Calculated properties

At the r2SCAN+rVV10 shifted to the HSE06 gap level, C18H19NO2 (space group P-1) shows a direct absorption edge (α = 1 μm⁻¹) of 4.17 eV, a calculated absorption threshold measured from the band-gap energy of 0.00 eV, a direct absorption edge (α = 10 μm⁻¹) of 4.30 eV, a 589 nm absorption coefficient due to k-conserving transitions of 0.00 per μm and an ideal solar conversion efficiency of a 0.5 micron thick PV cell without phonon-assisted absorption of 0.0 %.
At the r2SCAN+rVV10 level, Cs3TlMg2Br8 (space group P-3m1) shows a calculated VBM–CBM gap of 4.48 eV.
According to r2SCAN, Ca2Mn2C3 (space group C2/m) has a logarithmic volume derivative of the magnetic moment of 3.41 and a modulus of hydrostatic compression of 99.4 GPa.
According to r2SCAN, Pd4SnSb (space group C2/m) has a 4d orbital population per Pd atom (occupied states) of 9.4, a DOS-weighted average of E − EF over occupied Pd 4d states of -3.03 eV, a 5s orbital population per Sn atom (occupied states) of 1.4, a DOS-weighted average of E − EF over occupied Sn 5s states of -7.77 eV, a 5p orbital population per Sn atom (occupied states) of 2.5 and a DOS-weighted average of E − EF over occupied Sn 5p states of -3.73 eV.
At the r2SCAN level, Re5Co2P12 (space group Pnnm) shows a formation enthalpy of -0.47 eV atom⁻¹.
According to r2SCAN, ScZn11Al (space group C2/m) (remark: metallic, and in good metals electrons carry most of the heat) has a B/G of 1.62, a longitudinal sound velocity of 5.07 km s⁻¹, a shear sound velocity of 2.95 km s⁻¹, an average sound speed v_avg of 3.27 km s⁻¹, a Debye temperature (ΘD) of 396 K and a minimum phonon thermal conductivity of 1.0 W/m·K.
At the r2SCAN level, Ca2BiGaO6 (space group P21/c) shows a formation energy relative to the convex hull of 8 meV atom⁻¹, a cohesion energy of 4.84 eV atom⁻¹, a volumetric mass density of 6.21 g/cm3 and a formation energy with SOC of -2.165 eV atom⁻¹.
At the r2SCAN+rVV10 level, TlCu(CO3)(OH) (space group P63/m) shows a shear modulus G of 18.3 GPa, a Young's modulus of elasticity of 46.5 GPa, a ν of 0.27, a volumetric mass density of 5.64 g/cm3, a modulus of hydrostatic compression of 32.3 GPa and an A^U of 0.29.
At the r2SCAN level, Rh3CuZn4 (space group I4/mmm) shows an ωp of 5.42 eV, an rms electron group velocity at EF of 7.75 ×10⁵ m/s, an electrical resistivity times electron MFP of 13.3 ×10⁻¹⁶ Ω m², a minimum plasma energy ħω_p of 4.87 eV, a maximum plasma frequency of 5.67 eV and a ρ0λ along the best axis of 12.2 ×10⁻¹⁶ Ω m².
According to r2SCAN, La3ONSe2 (space group C2/m) has an energy offset between the first and second valence bands of 0.12 eV.
At the r2SCAN level, Ca4PtGe3 (space group Pmm2) shows an average Bader charge of Ca of 1.36 e, an average Bader charge of Pt of -1.84 e and an average Bader charge of Ge of -1.21 e.
At the r2SCAN+rVV10 level, C5H16CdCl2O9P2 (space group P-1) shows an effective mass of electrons at an angle of 10° to [111] of 4.7 mₑ, an effective mass of electrons at an angle of 22° to the crystallographic b axis of 9.2 mₑ and an electron effective mass in a direction tilted 20 degrees from the a axis of 24 mₑ.
At the r2SCAN level, Zr4AgSi4 (space group C2/m) shows an interband ε2 at 0.5 eV of 27, an interband ε2 at 0.75 eV of 33, an interband ε2 at 1 eV of 34, an interband ε2 at 1.25 eV of 30, an interband ε2 at 1.5 eV of 25 and an interband ε2 at 2 eV of 18.
According to r2SCAN, La2Pd3Zn4Ga (space group P-4m2) has a L* value of 82, an a* value of 0.00, a CIELAB b* of 6 and a CIELAB chroma C* of 6.
At the r2SCAN level, LaWFe11 (space group Imm2) shows a total magnetic moment per atom of 2.04 μB/atom.
According to r2SCAN+rVV10, Cs2InCmI6 (space group Fm-3m) has a NV (300 K) of 1e+19 cm⁻³, a spacing between the uppermost valence band and the next one of like spin of 1.41 eV and a separation of the valence-band edges of the two spin channels of 0.14 eV.